Calculated properties

1. TiGeSi, (010) film, about 9 Å thick (on the ordered crystal's own axes): WC N(E) within ~0.2 eV of EF 0.857 states/eV per atom